Computed values

crystal  symmetry  system  theory  avg. NN distance rNN [Å]  film thickness (nucleus to nucleus) [Å]  smallest interatomic separation [Å]
(001) HfO₂ surface  Pbca, #61  5.0 Å film  DFT (PBEsol)  2.004  4.207  1.945